Simulation summary

orthorhombic Sc₄Pd₇Si₂ [Pbam, orthorhombic] / r2SCAN / nearest neighbours (Pd–Si) 2.37 Å / nearest neighbours (Sc–Pd) 2.76 Å / nearest neighbours (Sc–Si) 2.83 Å
cubic VCrRuSi [F4̄3m, cubic] / r2SCAN / site moments (V) -0.78 μB / site moments (Cr) 1.55 μB / site moments (Ru) 0.20 μB